Computed values

Q: What does PBEsol0 give for monoclinic RbBe₂F₅ in C2, No. 5 (+4.5% shear strain between [010] and [100])?
A: The calculated minimum direct band gap is 10.30 eV.

Task: estimate the HISS result for monoclinic ordered RaSr₀.₅Ca₀.₅Br₄ in C2/m, No. 12 (+3% uniaxial strain along [010]).
Answer: calculated minimum direct band gap 5.831 eV, ΔE vs. the undeformed cell 1.550 meV atom⁻¹ and uniaxial stress σ (positive in tension) 0.474 GPa

Task: estimate the DFT-PBEsol result for ZnCN2 in R-3m (-2.4% biaxial strain in the (11-20) plane, other dimensions held).
Answer: calculated minimum direct band gap 3.342 eV

Q: What does PBE0-1/3 give for orthorhombic CdHg₂Zn₃S₆ in Pmm2, No. 25?
A: The calculated minimum direct band gap is 3.135 eV.

Q: What does DFT (LDA) give for tetragonal ordered Hf₀.₅Zr₀.₅GeO₄ in I4̄m2, No. 119 (+3% biaxial strain in the (100) plane, other dimensions held)?
A: The calculated minimum direct band gap is 3.782 eV.

Task: estimate the DD-RSH-CAM result for trigonal ordered Ga₀.₈₇₅Al₀.₁₂₅S in P3m1, No. 156 (+0.5% uniaxial strain along [11-20]).
Answer: calculated minimum direct band gap 3.217 eV

Task: estimate the hybrid DFT (HSE06) result for tetragonal ordered ZrRhAs₀.₅P₀.₅ in P4̄m2, No. 115.
Answer: calculated minimum direct band gap 1.927 eV

Task: estimate the hybrid DFT (HSE06) result for monoclinic KLaTi₂O₆ in C2/m, No. 12 (+2% uniaxial strain along [010], other dimensions held).
Answer: calculated minimum direct band gap 5.154 eV

Task: estimate the DD-RSH-CAM result for orthorhombic ZrMo₂O₈ (+2% uniaxial strain along [001]).
Answer: calculated minimum direct band gap 6.582 eV

Q: What does DFT-PBEsol give for orthorhombic ZrF₄ in Fddd, No. 70 (on the lattice of PtF4)?
A: The calculated minimum direct band gap is 5.580 eV.

In the lab, unstrained Si (phase not stated) shows a smallest direct gap of 3.45 eV (5 K, at Γ point).
Q: What does HSE12 give for hexagonal diamond Si (+0.5% uniaxial strain along [0001])?
A: The calculated minimum direct band gap is 2.084 eV, the ΔE vs. the undeformed cell is 0.325 meV atom⁻¹ and the uniaxial stress σ (positive in tension) is 1.109 GPa.

Task: estimate the TPSSh result for YLuNb2O8 in Cm.
Answer: calculated minimum direct band gap 4.923 eV

Task: estimate the DD-r2SCANH result for tetragonal MgCd₂S₃ in I4̄m2, No. 119.
Answer: calculated minimum direct band gap 3.299 eV

Q: What does DD-RSH-CAM give for cubic TiPtSi in F4̄3m, No. 216 (+2% biaxial strain in the (110) plane)?
A: The calculated minimum direct band gap is 2.201 eV.

Q: What does B1WC give for triclinic NaBr₃ in P1̄, No. 2?
A: The calculated minimum direct band gap is 2.733 eV.

Task: estimate the GW (G₀W₀@r2SCAN) result for triclinic ZnTlAlSe₃Te in P1, No. 1 (-0.5% biaxial strain in the (001) plane).
Answer: calculated minimum direct band gap 1.536 eV